Computed values

At the DFT (r2SCAN) level, 10M martensite GaMnNi₂ (C2/m, No. 12) (remark: metallic, and in good metals electrons carry most of the heat) shows a ratio of bulk to shear moduli (K/G) of 2.33, a longitudinal acoustic velocity of 5.60 km/s, a transverse elastic wave velocity v_t of 2.93 km/s, an average sound velocity of 3.28 km/s, a Debye temperature θ_D of 426 K and a κ_ph,min of 1.2 W/mK.

At the DFT (r2SCAN) level, Ru₂VTa₃ (Cmmm, No. 65) (remark: metallic, and in good metals electrons carry most of the heat) shows a ratio of bulk to shear moduli (K/G) of 2.64, a longitudinal acoustic velocity of 5.19 km/s, a transverse elastic wave velocity v_t of 2.61 km/s, an average sound velocity of 2.92 km/s, a Debye temperature θ_D of 349 K and a κ_ph,min of 0.93 W/mK.

According to DFT (r2SCAN), Pt₃PdLaB (P6/mmm, No. 191) (remark: metallic, and in good metals electrons carry most of the heat) has a ratio of bulk to shear moduli (K/G) of 2.58, a longitudinal acoustic velocity of 4.37 km/s, a transverse elastic wave velocity v_t of 2.21 km/s, an average sound velocity of 2.48 km/s, a Debye temperature θ_D of 288 K and a κ_ph,min of 0.75 W/mK.

At the DFT (r2SCAN) level, Y₆P₂TeSe₃ (C2/m, No. 12) (remark: metallic, and in good metals electrons carry most of the heat) shows a ratio of bulk to shear moduli (K/G) of 1.60, a longitudinal acoustic velocity of 5.14 km/s, a transverse elastic wave velocity v_t of 3.00 km/s, an average sound velocity of 3.32 km/s, a Debye temperature θ_D of 340 K and a κ_ph,min of 0.73 W/mK.